Calculations on an O atom (bonded to 3 In; 3.35 Å from the defect) at an O vacancy (charge +2; the missing O was bonded to 3 In; nearest metals In at 2.2 Å, In at 2.3 Å, In at 2.6 Å, Ga at 3.3 Å and Zn at 3.7 Å) in low-density non-crystalline InGaZnO4 (mass density 4.75 g/cm³) with LAK on r2SCAN geometries (remark: such values missed their lab check; a learned potential made the glass; includes a lasting rearrangement of the glass) yield a nuclear quadrupole coupling constant C_Q of ¹⁷O of 5.40 MHz.